formula & symmetry & method & remark & ΔH$_{f}$ [eV atom⁻¹] & expt. \\
\hline
monoclinic Ge$_{2}$SbTe$_{2}$Se & Pm & optB88-vdW & - & -0.07 & - \\
HfTaGe & P4/nmm & LDA & doubtful: it includes the strain energy of another functional's geometry & -0.61 & - \\
tetragonal TiVSi & P4/nmm & LAK & - & -0.68 & - \\
Mn5Sn6 & Immm & PBEsol & not the ground state & 0.25 & - \\
rhombohedral Mo$_{2}$SnC & R3m & r2SCAN & - & 0.04 & - \\
tetragonal LaRuFeSi$_{2}$ & I$\bar{4}$m2 & r2SCAN & - & -0.66 & - \\
orthorhombic Rh$_{3}$Co$_{2}$ & Cmmm & PBEsol & - & 0.09 & - \\
monoclinic TiS$_{2}$ & C2/m & OFR2 & doubtful: it includes the strain energy of another functional's geometry & -1.47 & TiS2 (P-3m1): formation enthalpy -1.4064 eV/atom (298 K) \\
monoclinic Sn$_{4}$Ge$_{7}$C$_{5}$ & Pm & r2SCAN & - & 0.58 & - \\
Na2NbBr4I2 & I4/mmm & PET-OMat-S (machine-learned potential) & - & -1.09 & - \\
monoclinic Mg$_{2}$Cd$_{3}$ZnO$_{6}$ & P2/m & vdW-DF-cx & doubtful: it includes the strain energy of another functional's geometry & -1.76 & - \\
orthorhombic Sc$_{2}$TaVO$_{8}$ & Amm2 & PBEsol & - & -2.97 & - \\